r²SCAN gives an Be atom inserted into amorphous SiO₂ (charge q = 0, average of all cells) (remark: a learned potential made the glass) a Bader charge of beryllium (Be) at the beginning of the diffusion hop of 1.75 e, a M_tot at the migration IS of 0 Bohr magnetons, a first-neighbor distance of Be at the starting point of the migration path of 1.47 Å and a glass strain energy at the initial minimum of the migration path of 8.50 eV. HSE06 on r2SCAN geometries predicts that an In atom (neighbours O at 2.06, 2.12, 2.17, 2.19, 2.30 and 2.45 Å; nearest metal In at 3.16 Å; 5.32 Å from the defect) at an O vacancy (charge +1; the missing O was bonded to 2 In and 1 Ga; nearest metals In at 2.0 Å, Ga at 3.1 Å, In at 3.1 Å, Ga at 3.2 Å and Ga at 3.2 Å) in amorphous ternary oxide containing indium and gallium in a mole ratio of 1 to 1 (remark: a learned potential made the glass; this form is never the stable one in HSE06) has a site-projected s spin magnetisation (PAW sphere) of 0.002 electrons, an atomic p spin population (PAW sphere) of 0.000 electrons and a l = 2 spin population in the atom's PAW augmentation sphere of 0.000 electrons. HSE06 on r2SCAN+rVV10 geometries gives Pca2₁ Hf₀.₅Zr₀.₅O₂ with Y on 12.5% and Nb on 12.5% of the cation sites (zero stress, single Hf₁₂Zr₁₂Y₄Nb₄O₆₄ SQS, homogeneous polarization switching via the tetragonal phase) a theoretical band gap (at the transition state) of 4.71 eV. r²SCAN gives an N dangling bond (backed by two Si) near the interface of nitrided SiO2 on Si0.75Ge0.25(110) strained to Si (0.2 Å into the Si0.75Ge0.25 from interface 2) (remark: one site in one model; one charge is only metastable; the defect moves or rebonds away from this site; the same calculation in HSE06 failed its lab check on Si and SiC) an E_t − E_v (0/-1), Si₀.₇₅Ge₀.₂₅ of 0.86 eV. HSE06 (partly with r2SCAN force constants) + T-matrix and Boltzmann transport predicts that As_Ga in GaP (neutral charge state) (remark: the same calculation in r2SCAN missed its lab check; from a small supercell, whose images affect the defect strongly; the force constants are rough) has a κ_ph (T = 300 K, n_def = 1 × 10¹⁷ cm⁻³) of 109 W/(m K), a k_L (300 K, defect conc. 1e18 cm⁻³) of 90.0 W/(m K), a κ_lat(300 K) at a defect concentration of 1×10¹⁹ cm⁻³ of 56.5 W/(m K), a κ_latt(300 K) at a defect concentration of 1×10²⁰ cm⁻³ of 27.8 W/(m K) and a 300 K lattice thermal conductivity at a defect density of 1E21 cm-3 of 9.68 W/(m K). RPBE ΔSCF on r2SCAN+rVV10 geometries gives a surface W atom (bonded to 10 W, and to O of the adsorbate; level with the adsorbate-free surface's top heavy atom; one of 3 alike) beside intact adsorbed HCOOH on bare W(110) (coverage 0.88 per nm²) (remark: its lab check passed, but had no case like this) a W 4f7/2 binding energy (referenced to the Fermi level, calibrated to one measured line) of 31.38 eV and a tungsten 4f7/2 core-electron binding energy shift (ΔCEBE) from the same level in the substrate of -0.02 eV. ωB97M-V/SMD//B3LYP-D4 predicts that the aqueous cleavage of the B-O bond of [B(OH)F2-OSiH3]⁻ (a cluster model of borosilicate glass) by HF (explicit solvation by 3 extra waters, 1 molar etchant, dissociative channel) (remark: this method missed its lab check; rough, as its top isn't a saddle) has an overall free-energy barrier ΔG‡ (25 °C, largest climb from the reactants or any earlier minimum) of 73.4 kJ mol⁻¹, a base-10 logarithm of the per-bond Eyring rate in s⁻¹ at 25 °C and an etchant concentration of 1 mol L⁻¹ of -0.1 and a per-bond log_10(k_TST/L mol⁻¹ s⁻¹) at 25 °C in the dilute limit of -0.1. r²SCAN gives the twin lamella with a thickness of 3d (d = interplanar spacing) on (111) in InP (No. 216) (two interfaces together, periodic repeat of 51 Å) (remark: not checked against measurements) a theoretical bandgap of the fault-free crystal of 1.030 eV. HSE06 predicts that the Mg_Ga–V_O complex in beta-Ga₂O₃ (charge 0, spin 1/2, on the O site with 3 Ga at a mean 1.91 Å and the Ga site with 6 O at a mean 2.00 Å, about C1 symmetry, nucleus: O with 3 Ga at 1.85 to 1.91 Å, 3.47 Å from the atom with the most spin) (remark: this charge is never the stable one) has an isotropic ¹⁷O hyperfine constant A_iso of -16.7 MHz, an anisotropic part b of the ¹⁷O hyperfine interaction (A∥ = a_iso + 2b) of -2.07 MHz, a ¹⁷O quadrupolar coupling constant C_Q of 6.93 MHz, an asymmetry of the EFG tensor of 0.19, a Voronoi atomic spin population ρ of 0.019 electrons and a l = 0 projected spin population in the atom's PAW sphere of 0.002 electrons. HSE06 (partly with r2SCAN force constants) + T-matrix and Boltzmann transport predicts that Hᵢ in AlN (charge state -1, free-carrier scattering neglected, defect concentration 1 × 10²⁰ cm⁻³, T = 300 K, RTA) (remark: the same calculation in r2SCAN missed its lab check on dopants that give free carriers; the defect's scattering is probably a little low) has a vibrational frequency below which modes carry 50% of the phonon heat flux of 4.5 THz and a mean free path below which phonons carry 50% of the heat of 360 nm. harmonic transition-state theory on rev-vdW-DF2 gives the reaction of adsorbed Al(CH₃CH(CH₂)CH₃) with adsorbed H to form adsorbed Al and adsorbed CH₃CH(CH₃)CH₃ on the Al/Sc-terminated Al₃Sc(111) surface (remark: this method missed its lab check on barriers) a log10 of the forward rate constant in s⁻¹ at 200 °C, per site at unit coverages of -7.8, a log10 of the forward rate constant in s⁻¹ at 300 °C, per site at unit coverages of -4.1, a log10 of the forward rate constant in s⁻¹ at 400 °C, per site at unit coverages of -1.6 and a common logarithm of the rate constant of the back reaction in s⁻¹ per site, at 300 °C and unit coverages of -3.0. r2SCAN+rVV10 gives AsH3 adsorbed on Si(110):H with one Si–H bond per top-layer atom (slab cell with a surface area of 1.25 nm²) (remark: not checked against measurements) a molecular ΔE_ads (negative for binding) of -0.15 eV. ωB97X-D3(BJ) predicts that gaseous SeI⁻ (singlet, anion of: selenium monoiodide) has a vibrational zero-point energy of 0.016 eV and an ω_harm of 251 cm⁻¹. r2SCAN on r2SCAN+rVV10 geometries gives the reaction Si-H + H2O → Si-OH + H2 of one molecule with one Si-H bond in amorphous hydrogenated silicon with 10 at.% hydrogen content (simulated as H₁₂Si₁₀₈) (at one 1.49 Å bond picked as typical, with the attacked Si bonded to H at 1.49, H at 1.49, Si at 2.30 and Si at 2.30 Å, and the leaving H to 1 Si) (remark: barely checked against measurements; a learned potential made the glass; some cells of the glass have a lower form; probably about 0.2 eV too low, to judge by coupled cluster on molecules) a transition-state energy relative to the gas-phase molecule and pristine glass of 1.83 eV. PBE0-D3(BJ) on r2SCAN+rVV10 geometries predicts that the reaction Si-N + HF → Si-F + H-N of one molecule with one Si-N bond in Si₄₆N₃₂C₂₆H₂₈ model of a-SiCN:H at 21 at% H (for one 1.79 Å bond chosen to give a low-energy product, with 1 H plus 3 N around the Si under attack and 3 Si around the leaving N, at 89° and 120° to the bond) (remark: barely checked against measurements; the glass is a bond-switching model; this glass's gap and easiest reactions may be those of defects; probably about 0.2 eV too low, to judge by coupled cluster on molecules; the highest of 2 saddles) has a transition-state energy relative to the gas-phase molecule and pristine glass of 0.21 eV and a transition-state energy above the molecule's lowest state beside the bond of 0.81 eV. ωB97M(2)//PBE0-D3(BJ) gives the gas-phase reaction Zr(OEt)4 + H2O → Zr(OH)(OEt)3 + EtOH (remark: not checked against measurements) a ΔH_298K for the reaction of 12.5 kJ mol⁻¹. rev-vdW-DF2 gives the OH(a) → H(a) + O(a) dissociation step on the Si-terminated (112) facet of tetragonal MoSi₂ (remark: the surface itself rearranges) an O-H bond length in the transition state (breaking bond) of 1.29 Å, a transition-state imaginary-mode wavenumber with immobile slab atoms, sign dropped of 1483 cm⁻¹, a net Bader charge of the adsorbate at the transition state of -1.27 e and a ZPE(TS) − ZPE(reactant state) of -0.16 eV. optB88-vdW//r2SCAN+rVV10 gives the reaction OH* + tBuCOOH → O2CtBu* + H2O (tBuCOOH = pivalic acid) on amorphous Al2O3 with 7.2 OH per nm² (1.11 nm² cell) (remark: r2SCAN+rVV10 missed its lab check on barriers; one patch of a glass that a learned potential made; the slab has a lower form) an E_TS − E(separated reactants) of -1.22 eV. HSE06 on r2SCAN geometries gives an O atom (bonded to 2 In and 1 Zn; 3.60 Å from the defect) at an O vacancy (charge 0; the missing O was bonded to 2 In and 2 Zn; nearest metals In at 1.7 Å, Zn at 1.9 Å, In at 2.1 Å, Zn at 2.1 Å and Ga at 3.4 Å) in amorphous InGaZnO4 of low density (5.24 g/cm³) (remark: such values missed their lab check; a learned potential made the glass) an oxygen-17 quadrupolar coupling C_Q of 5.10 MHz. B3LYP-D4/C-PCM with no outer waters predicts that [Ge(C₂H₂O₃)(OH)₂(H₂O)] dissolved in water (trigonal bipyramidal, singlet, ligand bound by 1 alcohol O and 1 carboxyl O; ligand, in any protonation state: glycolate) has a distance from the most positive H to its bonded O atom of 0.974 Å, a ZPE of 257.9 kJ mol⁻¹ and a number of atoms coordinated to Ge of 5. r2SCAN+rVV10 predicts that one CO2 molecule in BPSG with an atomic ratio B:P:Si = 3:2:14 (modeled as Si₂₈B₆P₄O₇₅) (solute at rest in its lowest-energy site in one amorphous cell, centred 2.95 Å from the nearest atom of the solute-free host, minimum solute–host separation r(C–O) = 2.94 Å) (remark: the glass is a bond-switching model) has a net charge of the molecule from Bader analysis of -0.02 e, a largest bond distance within the molecule of 1.171 Å, a largest single-atom displacement of the glass network of 0.08 Å and a distortion energy of the glass matrix of 0.02 eV. r²SCAN predicts that B-substituted SiGe (F-43m, 3.12% B occupancy on the Ge site, 7.3×10²⁰ cm⁻³) (ordered alloy, periodic dopants in charge state q = 0, undoped lattice parameters from r2SCAN, w/o SOC) (remark: not checked against measurements) has a band velocity renormalization v/v_undoped at the Fermi surface (corrected for Brillouin-zone folding) of 0.99, a retained spectral weight (unfolded band, Fermi surface) of 98 %, a B character of the band at the Fermi surface of 1.5 % and a replaced-atom character of the undoped band at the Fermi surface of 1.9 %. CCSD(T)//ωB97X-D3(BJ) predicts that the gas-phase ion-pair formation e⁻ + OsO2F2 → OsOF2⁺ + O⁻ + e⁻ (remark: not checked against measurements; some of this molecule's thresholds have a large triples correction) has a thermodynamic threshold energy at 0 K of 13.19 eV. r²SCAN gives C_O in B-Nb₂O₅ (No. 15) (occupying 8f with 2 Nb neighbours at an average 1.94 Å) a shortest C–O bond length, q = +6 of 1.27 Å, a carbon displacement from the lattice site in the +6 charge state of 1.83 Å, a shortest C–O bond length, q = +1 of 1.27 Å, a carbon displacement from the lattice site in the +1 charge state of 0.91 Å, a shortest C–Nb bond length, q = -2 of 1.87 Å and a carbon displacement from the lattice site in the -2 charge state of 0.36 Å. PBEsol (partly with r2SCAN force constants) + T-matrix and Boltzmann transport gives Pt_C in C (No. 227) (+2 charge state, 1 × 10²⁰ defects per cm³, excluding phonon scattering by free carriers) (remark: the same calculation in r2SCAN missed its lab check on dopants that give free carriers; from a small supercell, whose images affect the defect strongly) a κ_L (300 K, boundary MFP 20 nm) of 64.7 W/(m K), a κ_L (300 K, boundary MFP 100 nm) of 179 W/(m K) and a κ_L (300 K, boundary MFP 1000 nm) of 345 W/(m K). RPBE gives Oᵢ in TaSi₂ (No. 180) (remark: not checked against measurements) a formation energy above that of the most favorable O site, at the Ta-rich extreme where the formation energy of a native defect falls to zero of 0.88 eV, a formation energy above that of the most favorable O site, at the Si-rich extreme where the formation energy of a native defect falls to zero of 1.72 eV and a defect formation energy relative to the lowest-energy O site, with chemical potentials halfway between their extremes of 0.00 eV. harmonic transition-state theory on optB88-vdW//rev-vdW-DF2 gives the surface reaction CH₃C(CH)NC_ads → CH₃CCH_ads + CN_ads at the Ni/Si-terminated (111) surface of NiSi (remark: the same calculation in rev-vdW-DF2 missed its lab check on barriers; the surface itself rearranges) a base-10 logarithm of the forward reaction rate constant in s⁻¹ at 200 °C of 6.6, a base-10 logarithm of the forward reaction rate constant in s⁻¹ at 300 °C of 7.8 and a base-10 logarithm of the forward reaction rate constant in s⁻¹ at 400 °C of 8.7. PBE0-D3(BJ)/SMD//B3LYP-D4 gives the aqueous cleavage of the Si-N bond of Si(OSiH3)2(NH2)-NHSiH3 (a cluster model of silicon oxynitride) by water (helped by H3PO4) (3 further explicit waters, etchant at 1 mol/L, associative path) (remark: this method missed its lab check) a free energy of the product complex with respect to the isolated reactants at 25 °C of -29.4 kJ mol⁻¹. HSE06 (partly with r2SCAN force constants) + T-matrix and Boltzmann transport gives Gd_Si in 4H-SiC (4H, Si(k) site, q = -1, defect concentration 1×10²⁰ cm⁻³, free-carrier scattering neglected) (remark: the same calculation in r2SCAN missed its lab check on dopants that give free carriers; from a small supercell, whose images affect the defect strongly) an average phonon-defect scattering rate at 2 THz due to the mass difference only of 2.2 ns⁻¹, an average phonon-defect scattering rate at 3 THz due to the mass difference only of 21 ns⁻¹, an average phonon-defect scattering rate at 4 THz due to the mass difference only of 250 ns⁻¹, an average phonon-defect scattering rate at 6 THz due to the mass difference only of 180 ns⁻¹, an average phonon-defect scattering rate at 8 THz due to the mass difference only of 66 ns⁻¹ and an average phonon-defect scattering rate at 12 THz due to the mass difference only of 67 ns⁻¹. scalar-relativistic CCSD(T) predicts that an isolated pair of neutral I and Tl atoms (lowest electronic state found, head-on collision, by centre-of-mass energy) (remark: not checked against measurements) has a closest-approach distance at 300 eV of 1.051 Å, a closest-approach distance at 1000 eV of 0.787 Å and a closest-approach distance at 3000 eV of 0.577 Å. harmonic transition-state theory on RPBE//rev-vdW-DF2 gives the elementary step CH₂CCH₂* + O* → CH₂CCH* + OH* on Mo(111) a log10 of the forward rate constant in s⁻¹ at 200 °C, per site at unit coverages of 4.6, a log10 of the forward rate constant in s⁻¹ at 300 °C, per site at unit coverages of 6.1, a log10 of the forward rate constant in s⁻¹ at 400 °C, per site at unit coverages of 7.1 and a common logarithm of the rate constant of the back reaction in s⁻¹ per site, at 300 °C and unit coverages of 4.2. RPBE ΔSCF on r2SCAN+rVV10 geometries gives a surface Ru atom (bonded to 6 Al and 4 Ru, and to 2 C of the adsorbate; 0.2 Å above the adsorbate-free surface's top heavy atom) beside intact adsorbed thiophene on bare RuAl(110) (coverage 1.00 per nm²) (remark: its lab check passed, but had no case like this; its calibration, in a metal, may not carry over; at best metastable, as a reacted form is lower) a Ru 3d5/2 binding energy (referenced to the Fermi level, calibrated to one measured line) of 278.99 eV.